Crystal; Case; Functional; Remark; Result
β-Si3N4(0001) with 6.0 NH2 and 6.0 NH per nm²; "surface N atom (bonded to 2 Si, and to Hf of the adsorbate; 1.4 Å below the adsorbate-free surface's top heavy atom) beside the adsorbed product of the step Hf-N-H* + TiCl4 → Hf-N-TiCl3* + HCl (earlier: HfCl4 binds at N-H and loses Cl as HCl, then NH3 replaces the grafted group's Cl with NH2, releasing HCl (three times)), coverage 0.67 per nm²"; PBEsol ΔSCF on r²SCAN+rVV10 geometries; "its lab check passed, but had no case like this; the product may have lower forms"; "BE(N 1s) relative to E_vac of the surface prior to adsorption (single-line experimental calibration) 399.95 eV; N 1s CLS relative to the substrate component -0.60 eV"
bare Si₀.₅Ge₀.₅(100) slab with surface dimers buckled in a p(2 × 2) pattern; "C atom (in C2H5; bonded to 3 H and C) of reacted ZnEt2 (split into C2H5Zn (on Ge) and C2H5 (on Si)), coverage 0.82 per nm²"; PBEsol ΔSCF on r²SCAN+rVV10 geometries; "not checked against measurements; one random arrangement of the alloy; other products may be lower"; shift in C 1s core-electron binding energy from that of C bonded to 3 H and C in gas-phase ZnEt2 -1.06 eV